1. orthorhombic Fe<sub>5</sub>Ni<sub>6</sub>Cu intermetallic in Cmmm, Au incorporated on the Ni sublattice (next to 2 Cu, 6 Fe and 4 Ni), sublattice concentration 1/18: r²SCAN density of states within about 0.4 eV of the Fermi energy 0.611 states/eV per atom, near-E<sub>F</sub> spin polarization -57.69 %, net magnetic moment of the simulation cell (spin only) 56.53 Bohr magnetons, largest local spin magnetic moment μ<sub>spin</sub> 3.151 Bohr magnetons
2. cubic CaWF<sub>6</sub> (calcium tungsten fluoride) in Fm-3m, (110) facet, 8.9 Å slab: r²SCAN CBM depth below vacuum 3.22 eV